Relaxed structures from a DFT study of MgZnO2 (Pmc21) with Sn on 12.5% of the Mg sites (2.6×10²¹ cm⁻³); ordered alloy, periodic array of neutral dopants, at the undoped r2SCAN lattice

They can include metastable forms, forms that only their symmetry keeps from distorting, and reference structures, such as a clean host or a free molecule. Many lattices were held, and may come from another functional.

A doped cell (7 Mg, 16 O, 1 Sn and 8 Zn atoms), relaxed in r2SCAN on the undoped crystal's lattice:
32
Lattice="0 -5.614 5.1527 0 5.614 5.1527 -6.5291 0 -5.1527" pbc="T T T"
O -4.83 -1.911 -1.983
Zn -4.813 -1.913 -0.01
Mg -3.222 0.951 -0.011
Zn -4.915 3.806 -0.011
O -4.802 1.933 0.422
O -3.258 -0.895 0.609
O -4.868 -3.747 0.778
O -1.661 1.867 0.778
Zn -1.672 -3.725 2.425
Zn -4.857 1.889 2.425
Mg -3.287 -0.946 2.571
Mg -3.242 4.668 2.571
Zn -4.904 -3.749 2.794
Mg 0 -0.984 2.831
Zn -1.625 1.865 2.794
O -3.212 -4.7 3.184
O -1.699 -1.911 3.17
O -4.936 -1.808 3.158
O -3.317 0.914 3.184
O -1.593 3.806 3.158
O 0 0.911 3.321
Sn 0 -4.673 5.021
Zn -1.716 -1.913 5.143
Mg -3.307 0.951 5.141
Zn -1.614 3.806 5.142
Mg 0 0.953 5.355
O 0 -1.066 5.538
O -1.727 1.933 5.574
O -3.271 -0.895 5.761
O 0 4.655 5.983
O 0 0.915 7.422
Mg 0 -1.015 7.521
